Calculated properties

| Formula | Space group | System | Method | Remark | Result |
|---|---|---|---|---|---|
| amorphous In-Ga-O with In:Ga = 1:1 | - | Ga atom (bonded to 4 O; 3.81 Å from the defect) at an O vacancy (charge +2; the missing O was bonded to 3 Ga; nearest metals Ga at 2.0 Å, Ga at 2.2 Å, Ga at 2.3 Å, Ga at 3.2 Å and In at 3.5 Å) | HSE06 on r2SCAN geometries | such values missed their lab check; a learned potential made the glass | quadrupole coupling C_Q of ⁷¹Ga -11.1 MHz |
| wurtzite-type BeO with zinc substituted on 16.7% of the cation sites | - | fully relaxed, one Be$_{40}$Zn$_{8}$O$_{48}$ SQS, uniform switching through the layered hexagonal (P6_3/mmc) structure | r2SCAN+rVV10 | - | volume per cation site (at the transition state) 17.20 Å³; c/a ratio (at the transition state) 1.834; calculated band gap (at the transition state) 4.60 eV |
| 4H-SiC | P63mc | vanadium (V, which isn't a vacancy) on Si's site next to a vacancy of C, 4H polytype, charge -2, spin 1/2, on the hexagonal site of C and the quasi-cubic site of Si, about Cs symmetry, nucleus: Si with 4 C at 1.84 to 1.92 Å, 3.26 Å from the atom with the most spin, mean of 2 alike | HSE06 | the isotropic part lacks core polarization | isotropic ²⁹Si hyperfine coupling a -19.6 MHz; axial ²⁹Si hyperfine coupling b (A∥ = a + 2b) -0.83 MHz |
| reaction Rh(CH2CHCHCH2)(Cp)* → Rh(CH2CHCHCH)(Cp)* + H* on Rh(111) precovered with 5.7 NH per nm² | - | supercell area of 1.57 nm² | harmonic transition-state theory on RPBE//rev-vdW-DF2 | may be too fast, as any rise to the separated fragments isn't counted | log10 of the reaction probability per collision from the gas (300 °C, if the layer doesn't block it) -27.4 |
| ZnO | - | substitutional tantalum impurity at the zinc site, lowest-energy configuration for each charge state | HSE06 | not checked against measurements | lowest principal value of the elastic dipole (positive if it expands the crystal) (charge +3, Fermi level at the valence band top) 12.8 eV; middle principal value of the elastic dipole (positive if it expands the crystal) (charge +3, Fermi level at the valence band top) 20.0 eV; highest principal value of the elastic dipole (positive if it expands the crystal) (charge +3, Fermi level at the valence band top) 20.0 eV |
| amorphous Ga-Zn-O with Ga:Zn = 1:2 | - | O atom (bonded to 1 Ga and 2 Zn; to 2 Ga and 1 Zn without the defect; 3.60 Å from the defect) at interstitial H (charge -1; as a hydroxyl; nearest metals Ga at 2.3 Å, Ga at 2.5 Å, Ga at 2.5 Å, Zn at 3.0 Å and Zn at 3.5 Å) | r2SCAN | not checked against measurements; a learned potential made the glass; metals trap two of the electrons, and in HSE06 such forms are almost never as stable as charge +1; without the cell's charged background, about 0.2 eV higher per unit of positive charge; with the core hole its sign may differ | initial-state O 1s binding-energy shift (relative to its element's mean in the defect-free film) -0.65 eV; initial-state O 1s binding-energy shift (relative to the same atom without the defect) -0.75 eV |
| the reaction Zr(CH3CH(CH2)CH3)Cl3* → Zr(CH3C(CH2)CH3)Cl3* + H* on Al-terminated D023-ZrAl3(110) | - | - | harmonic transition-state theory on r2SCAN+rVV10//rev-vdW-DF2 | the same calculation in rev-vdW-DF2 missed its lab check on barriers; the barrier may be too low, as DFT didn't follow the whole path | log10 of the forward rate constant in s⁻¹ (200 °C) 9.1; log10 of the forward rate constant in s⁻¹ (300 °C) 9.8; log10 of the forward rate constant in s⁻¹ (400 °C) 10.3; log10 of the backward rate constant in s⁻¹ (300 °C, per site at unit coverages) 9.3 |
| corundum (Al$_{2}$O$_{3}$) | - | complex of a substitutional hafnium impurity at the aluminum site and a substitutional calcium impurity at the aluminum site, charge +2, spin 1, about C1 symmetry, nucleus: Ca with 6 O at 2.06 to 2.38 Å, part of the defect, 4.13 Å from the atom with the most spin | HSE06 | the isotropic part lacks core polarization | principal ⁴³Ca hyperfine value (smallest in size) -9.63 MHz; principal ⁴³Ca hyperfine value (middle in size) -12.4 MHz; principal ⁴³Ca hyperfine value (largest in size) -16.2 MHz |
| clean Si(001)-2×1, strained by +1.5% in its plane | - | reaction Ga (second layer) + Si (top layer) → Ga (top layer) + Si (second layer) (direct exchange between the top two layers; the two bonded atoms swap places directly, with no adatom or vacancy to help), 2.44 nm² cell | RPBE//r2SCAN+rVV10 | not checked against measurements; a bare dimer is flat rather than buckled in some state; on this stretched face a flat dimer may be lower | reverse barrier (largest rise from a minimum to a saddle) 1.59 eV |
| gaseous RhCp(N2) | - | name: (cyclopentadienyl)(dinitrogen)rhodium | binary-encounter-Bethe (BEB) theory on G0W0 levels//ωB97X-D3(BJ) | not checked against measurements; a ground state's spin is unsure | total electron-impact ionization cross section at 50 eV 21.9 Å²; total electron-impact ionization cross section at 70 eV 23.0 Å²; total electron-impact ionization cross section at 100 eV 22.4 Å²; total electron-impact ionization cross section at 200 eV 18.0 Å²; total electron-impact ionization cross section at 500 eV 10.7 Å²; total electron-impact ionization cross section at 1000 eV 6.50 Å² |
| pristine TiN(100) | - | surface Ti atom (bonded to 5 N, and to Cl and Ti of the adsorbate; level with the adsorbate-free surface's top heavy atom) beside the adsorbed product of the step TiCl4 → TiCl3* + Cl*, surface coverage 0.86 nm⁻² | r2SCAN+rVV10 | not fully relaxed in its magnetic state; the product may have lower forms | shortest bond length Ti-N 2.09 Å; longest bond length Ti-N 2.19 Å; bond length Ti-Cl (to the adsorbate) 2.54 Å; bond length Ti-Ti (to the adsorbate) 2.72 Å |
| Cl/NH-terminated β-Si$_{3}$N$_{4}$(0001) (6.0 Cl/nm², 6.0 NH/nm²) | - | etch step (*N)2(*NH)SiCl + HF(g) + HF(g) → (*N)(*NH)SiClF + *NH + HF(g) (HF breaking the Si-N back bond (to *N), with a second HF as the proton's relay), cell area 1.50 nm² | HSE06-D3(BJ)//r2SCAN+rVV10 with a CCSD(T) cluster correction | r2SCAN+rVV10 missed its lab check on barriers; a higher saddle may lie on the way; the saddle covers only a later part of the step; the saddle covers only part of the step | reverse barrier (from the adsorbed products) 1.63 eV |
| gaseous WH2F4 | - | name: tetrafluorodihydridotungsten | binary-encounter-Bethe (BEB) theory on G0W0 levels//ωB97X-D3(BJ) | not checked against measurements | total electron-impact ionization cross section at 12 eV 0.00122 Å²; total electron-impact ionization cross section at 15 eV 0.196 Å²; total electron-impact ionization cross section at 20 eV 1.73 Å²; total electron-impact ionization cross section at 30 eV 4.82 Å²; total electron-impact ionization cross section at 50 eV 7.91 Å²; total electron-impact ionization cross section at 70 eV 9.18 Å² |
| ordered Hf$_{0.5}$Zr$_{0.5}$O$_{2}$ | P-1, no. 2 | substitutional phosphorus impurity at the oxygen site, ordered alloy, Wyckoff position 2i with 1 Hf, 2 Zr and 1 O neighbors at an average distance of 2.20 Å | r2SCAN | - | Bader charge of the P atom (defect charge +7) 3.90 e |
| Ni2Si | Pnma | free-standing 1.05 nm thick (001) film, 18 atomic layers, both faces Ni-terminated and cut 0.64 Å above the next Si layer | r2SCAN | not checked against measurements | excess energy over the bulk crystal (0 K) 0.280 eV/atom; excess energy per nominal surface area (0 K) 2.21 J/m² |
| adsorbate-free Ge(100) reconstructed p(2×2) with buckled dimers | - | reaction MoO2Cl2 → MoO2Cl* + Cl* (dissociative adsorption), 1.28 nm² supercell | HSE06-D3(BJ)//r2SCAN+rVV10 | r2SCAN+rVV10 missed its lab check on barriers; its electronic state is in doubt | reverse barrier 0.68 eV |
| Cu(hfac)2 adsorbed on Al/Cu-terminated θ-CuAl2(101) | - | hfac: hexafluoroacetylacetonate | RPBE//rev-vdW-DF2 | the same calculation in rev-vdW-DF2 missed its lab check on binding energies; a bond is so stretched that an adsorbate may be little more than its pieces; some starts fell apart, so it may be short-lived | harmonic free energy of adsorption at 10 Pa (200 °C) -0.20 eV; harmonic free energy of adsorption at 10 Pa (300 °C) 0.09 eV; harmonic free energy of adsorption at 10 Pa (400 °C) 0.38 eV |
| the aqueous cleavage of the Si-O bond of SiF3-OSiF3 (a cluster model of SiO2) by water (helped by H3PO4) | - | 3 further explicit waters, etchant at 1 mol/L, associative path | ωB97M-V/C-PCM//B3LYP-D4 | this method missed its lab check; in ωB97M-V/SMD it lies below a neighboring minimum, so is no barrier from that side | Gibbs energy of the second transition state relative to the separated reactants (2 H transfers, 25 °C) 5.4 kJ/mol |
| amorphous In-Ga-O with In:Ga = 1:2 | - | In atom (bonded to 6 O at 2.12 to 2.39 Å), sample 3, generated by quenching, no defect introduced | LAK on r2SCAN geometries | such values missed their lab check, which had only other elements; a learned potential made the glass; the sign means little, as η is near 1 | quadrupole coupling C_Q of ¹¹⁵In -137 MHz |
| an O vacancy near the interface of nitrided SiO2 on the polar faces of 4H-SiC | - | 5.6 Å into the amorphous SiO2 from interface 1, the Si face, (0001), of 4H-SiC against nitrided SiO2, total charge 0, reaction: Si-Si + HF → Si-F + H-Si | r2SCAN+rVV10 | one path at one site in one model; may include a change elsewhere in the stack; the climb out of an intermediate well exceeds this barrier; more than one step, with one saddle converged; not checked against measurements | forward barrier 1.44 eV |
| product complex of the gas-phase silylation W((CH3)3CN)2(N(CH3)2)2 + SiH4 → W((CH3)3CN)2(N(CH3)2)(SiH3) + HN(CH3)2 | - | in the singlet electronic state | PW6B95-D3(BJ)//ωB97X-D3(BJ) | not checked against measurements | enthalpy at 298 K relative to the separated reactants 3.5 kJ/mol |
| C-type Y$_{2}$O$_{3}$ | - | interstitial iron (Fe$_\text{i}$) diffusion, path: the lowest for long-range travel, charge 0 | HSE06 | a rival form or path lies close; not checked against measurements | migration volume (positive if pressure raises the barrier) 1.5 Å³ |
| Co_i in amorphous In$_{2}$O$_{3}$ | - | midgap Fermi level | r2SCAN | not checked against measurements; a learned potential made the glass | most stable charge state 3 e |
| tetragonal ordered Ga$_{0.5}$Al$_{0.5}$Sb | P-4m2, no. 115 | substitutional chlorine impurity at the antimony site, ordered phase of the alloy | r2SCAN+rVV10 | - | unpaired electrons (charge +2) 0.0; unpaired electrons (charge 0) 0.0; unpaired electrons (charge -1) 1; local moment on the Cl atom (charge -1, in its PAW sphere) 0.01 μB |